Computed values

At the r²SCAN level, tetragonal PtGaCrO6 in P4_2nm (T = 300 K) shows a median mean free path (MFP) of heat-conducting phonons of 84 nm, a median phonon group velocity (heat-carrying modes) of 3.7 km s⁻¹ and a median heat-carrier lifetime of 19 ps.
At the r²SCAN level, G-phase MnAl12 (T = 600 K) shows a median mean free path (MFP) of heat-conducting phonons of 5.5 nm, a median phonon group velocity (heat-carrying modes) of 3.5 km s⁻¹ and a median heat-carrier lifetime of 1.5 ps.
According to HSE06 + SOC, conduction electrons in hexagonal ScAuSi in P-6m2 has a maximum power factor divided by relaxation time at 300 K of 4.8 ×10¹⁰ W/(m K² s), a maximum power factor divided by relaxation time at 600 K of 7.1 ×10¹⁰ W/(m K² s) and a maximum power factor divided by relaxation time at 900 K of 5.1 ×10¹⁰ W/(m K² s).
At the r²SCAN level, wurtzite-stannite Cu2ZnSnS4 shows a slope of the VB edge energy vs. temperature at T = 300 K in a fixed cell of -0.03 meV/K, a zero-point shift ΔE_VBM without lattice expansion of 13 meV and a fixed-lattice ΔE_VBM(300 K) of 2 meV.
According to r²SCAN, MnTa2Se4 in C2/m (at 600 K) (remark: metallic, and in good metals electrons carry most of the heat; the lattice part leaves out scattering by electrons, so may be too high) has a lattice thermal conductivity (k_L) of 1.6 W m-1 K-1, a lattice thermal conductivity κ_pure of isotopically pure material of 1.6 W m-1 K-1, a κ_L at 100 nm grain size of 1.3 W m-1 K-1, a thermal diffusivity of the lattice of 0.79 mm²/s, a ρc_v of 2.02 MJ/(m³ K) and a heat-capacity-weighted relative anharmonic linewidth (% of phonon frequency) of 3.7.
According to r²SCAN, orthorhombic Cu2HgSnS4 in Pmn2_1 has a lattice vibrational free energy at 50 K of 32 meV/atom, a lattice vibrational free energy at 100 K of 27 meV/atom, a lattice vibrational free energy at 200 K of 6 meV/atom, a lattice vibrational free energy at 298 K of -26 meV/atom, a lattice vibrational free energy at 600 K of -166 meV/atom and a lattice vibrational free energy at 1000 K of -410 meV/atom.
According to r2SCAN and r2SCAN+rVV10, tetragonal CaAu2F12 in P-4m2 has an ordinary refractive index of 1.599 and a refractive index for polarisation parallel to the c-axis of 1.594.
At the HSE06 + SOC level, holes in monoclinic ordered PbZr0.5Ti0.5O3 in Cm shows a S (600 K, doping 1e+18 cm⁻³) of 544 μV/K, a S (600 K, doping 1e+19 cm⁻³) of 348 μV/K, a S (600 K, doping 1e+20 cm⁻³) of 176 μV/K and a S (600 K, doping 1e+21 cm⁻³) of 98 μV/K.
At the r²SCAN level, triclinic ZnGa2SeS3 in P1 shows a largest linear electro-optic coefficient of 3.50 pm/V, a maximum electro-optic figure of merit n³r of 49.5 pm/V and a max. EO figure of merit n³r/ε_r (ε_r parallel to the field) of 5.48 pm/V.
According to r²SCAN, rhombohedral Sc3Ir4Sn in R-3m has a lattice vibrational free energy at 50 K of 30 meV/atom, a lattice vibrational free energy at 100 K of 26 meV/atom, a lattice vibrational free energy at 200 K of 6 meV/atom, a lattice vibrational free energy at 298 K of -24 meV/atom, a lattice vibrational free energy at 600 K of -161 meV/atom and a lattice vibrational free energy at 1000 K of -402 meV/atom.
According to HSE06, trigonal Mo2TeSe3 in P3m1 has an electronic dielectric constant of 13.4, a n of 3.66, a birefringence magnitude of 1.444, an electronic zero-frequency reflectivity R(0) of 0.326 and an α_e of 25.1 Å³ per formula unit.
At the r2SCAN+U level, monoclinic BaSr2Cr2O8 in C2 (remark: has imaginary modes; without LO-TO splitting) shows a top zone-centre optical mode of 865 1/cm.
According to r²SCAN, tetragonal AlPS4 in I-4 has a Fröhlich α (electrons) of 1.10, a binding energy of the electron polaron of 54 meV, an electron polaron effective mass of 1.1 m_0 and an average LO phonon energy of 49 meV.
At the r²SCAN level, orthorhombic YBO3 in Cmcm shows an average linear thermal expansion coefficient at 300 K of 6.7 10⁻⁶/K, an average linear thermal expansion coefficient between 300 and 1000 K of 8.3 10⁻⁶/K, a mean linear CTE at 300 K (full QHA) of 6.9 10⁻⁶/K, a Grüneisen parameter γ at 300 K of 1.42, a rate of pressure rise with temperature at constant volume at 300 K of 3.4 MPa/K and a ΔV_ZP/V_static of 0.82 % of volume.
At the r2SCAN+rVV10 level, rhombohedral Cs3Tb2Br9 in R-3c (T = 300 K) shows a frequency at 50% cumulative lattice thermal conductivity of 22 1/cm and a frequency at 90% cumulative lattice thermal conductivity of 148 1/cm.
At the r²SCAN level, trigonal Ba3SrNb2O9 in P-3m1 shows a bulk modulus (K) of 93 GPa.
At the r2SCAN and HSE06 level, KIrF6 in R-3 shows a static k value of 5.
At the r²SCAN level, L21 TbPd2Sn shows an EPC constant λ of 2.08, a proportion of the total e-ph coupling strength λ carried by the three lowest-lying branches of 86 %, a T_c (superconducting, no 4f moments) of 6.3 K, a superconducting critical temperature T_c in anisotropic theory with 4f magnetism ignored of 6.4 K, a critical temperature T_c from McMillan's formula with 4f magnetism ignored of 5.4 K and a critical temperature T_c from the Allen–Dynes formula with the 4f electrons treated as nonmagnetic of 6.5 K.
At the r²SCAN level, cubic Na10Be4Si4O17 in P-43m shows a C11 of 135 GPa, a C12 of 46.3 GPa and a C44 of 36.1 GPa.
According to r²SCAN, rhombohedral Ag2TiTeO6 in R3 (T = 300 K) has a force from third-order IFCs as % of that from second-order IFCs at classical thermal displacements of 15, a % of heat-carrying phonon scattering from 4ph processes of 14 and a coherences' conductivity κ_C as a percentage of total lattice thermal conductivity of 17.
According to r2SCAN + SOC, monoclinic Bi2InS4F in C2/m has a n_i at 900 K of 6.6e+15 per cm³.
According to r2SCAN+U + SOC, holes in rhombohedral Ca4NiO6 in R-3c (remark: The holes are so heavy that they may hop rather than move in bands, which the calculation assumes) has a S (900 K, doping 1e+18 cm⁻³) of 893 μV/K, a S (900 K, doping 1e+19 cm⁻³) of 697 μV/K, a S (900 K, doping 1e+20 cm⁻³) of 499 μV/K and a S (900 K, doping 1e+21 cm⁻³) of 301 μV/K.
At the r²SCAN level, Ta3Ge in I-4 (at 600 K) shows a force from third-order IFCs as % of that from second-order IFCs at classical thermal displacements of 17, a % of heat-carrying phonon scattering from 4ph processes of 7 and a coherences' conductivity κ_C as a percentage of total lattice thermal conductivity of 7.
At the r2SCAN+U level, triclinic Co3Cr4(PO4)6 in P-1 (T = 300 K) shows a κ_lat (a axis) of 6.7 W m-1 K-1, a lattice thermal conductivity along the b axis of 5.8 W m-1 K-1 and a lattice thermal conductivity κ_l in the c direction of 5.8 W m-1 K-1.